Calculated properties

formula & symmetry & system & method & remark & result \\
\hline
ferroelectric lithium niobate & R3c & interstitial Pt & HSE06 & a lower state may be missing; a charge may not be stable; a further charge may be stable; the carriers may be the host's own; the guest may have taken a host atom's site; this method missed its lab check & highest stable defect charge state 6 e \\
cubic lanthanum oxide & - & interstitial W & DD-RSH-CAM & a lower state may be missing; a further charge may be stable; this method missed its lab check & highest stable defect charge state 6 e; lowest stable charge state q 0.00 e \\
YAl3N4 & Cm & Ag on Al's site, an ordered alloy, on the 2a site with 4 N neighbours at a mean 1.96 Å & r²SCAN with HSE06 band edges & a charge may not be stable; the carriers may be the host's own; a further charge may be stable & highest stable defect charge state 4 e \\
rhombohedral bismuth telluride & R-3m & Bi-site Pd & HSE06 & this method missed its lab check & highest stable defect charge state 1 e \\
GaAlSb$_2$ & P-4m2 & Al-site Ti, alloy with ordered site occupancies & r²SCAN+rVV10 with HSE06 band edges & this method missed its lab check & highest stable defect charge state 1 e; lowest stable charge state q -1 e \\
tetragonal lead titanate & - & Ti-site Ba & HSE06 & a further charge may be stable & highest stable defect charge state 0.00 e; lowest stable charge state q -2 e \\
zinc-blende cadmium sulfide & F-43m & Cd-site Ca & DD-RSH-CAM & a charge may not be stable; a further charge may be stable & highest stable defect charge state 2 e; lowest stable charge state q 0.00 e \\
diamond-cubic germanium & - & substitutional Ta & HSE06 & a further charge may be stable; this method missed its lab check & highest stable defect charge state 0.00 e; lowest stable charge state q -1 e \\
MgZnSe$_2$ & P-4m2 & Se-site H, alloy with ordered site occupancies & DD-RSH-CAM & this method missed its lab check & highest stable defect charge state 1 e; lowest stable charge state q -1 e \\
rhombohedral barium titanate & - & Ti-site La & r²SCAN with HSE06 band edges & this method missed its lab check & highest stable defect charge state 1 e \\
Ge$_4$SeS$_3$ & P-1 & S-site Br, ordered-alloy cell, site 2i, Ge coordination number 3, mean interatomic distance to these Ge atoms 2.44 Å & DD-RSH-CAM & this method missed its lab check & highest stable defect charge state 1 e; lowest stable charge state q -1 e \\
MgZn$_7$Se$_8$ & F-43m & interstitial Li, alloy with ordered site occupancies & r²SCAN with HSE06 band edges & a lower state may be missing & highest stable defect charge state 1 e; lowest stable charge state q 0.00 e \\